DFT results

## TeO2 (Ima2)
HSE06 hybrid DFT results
static dielectric constant: 16.1
experiment: TeO2 (P41212): static permittivity = 23.44 (single crystal)

## Hf2ZrO6 (I4/m)
r²SCAN0 results
static dielectric constant: 13.2

## BaLaScZrO6 (Pc)
r2SCAN meta-GGA results
static dielectric constant: 31.8

## MgInGaSnN4 (Pc)
r²SCANh results
static dielectric constant: 10.1

## Cs5Ta2Nb3O10F10 (Pc)
r2SCAN meta-GGA results
static dielectric constant: 23.5

## MgGa6Al5Nb3O24 (Cm)
r²SCANh results
static dielectric constant: 14.4

## CdGa12P12S (R3)
r²SCANh results
static dielectric constant: 11.0

## CsGaHf2O6 (Immm)
r²SCANh results
static dielectric constant: 17.9

## Na3CaFe2(PO4)3 (C2/c)
r²SCAN+U, with HSE06's ε∞ results
static dielectric constant: 12.0

## CdSiP2 (Pna2_1)
HSEsol results
static dielectric constant: 11.2

## LaScO3 (Imma)
r2SCAN meta-GGA results
static dielectric constant: 38.3
experiment: LaScO3 (Pnma): static permittivity = 30 (298 K)

## Cs3Sc(PO4)2 (P-3m1)
r2SCAN meta-GGA results
static dielectric constant: 10.9

## Gd2WO6 (P2_12_12_1)
r²SCAN, with HSE06's ε∞ results
static dielectric constant: 19.0

## NaAlSi6O(CN2)4N6 (P1)
PBE0 results
static dielectric constant: 5.8

## LiReO4 (I4_1/a)
r²SCANh results
static dielectric constant: 12.1

## Mg2In3AlO8 (C2/m)
r2SCAN meta-GGA results
static dielectric constant: 10.2